First-principles data

Task: estimate the r²SCAN result for PrMg [Pm3̄m].
Answer: ΔEf -0.1 eV/atom
In experiments on it, the formation enthalpy is -34.3 kJ/mol.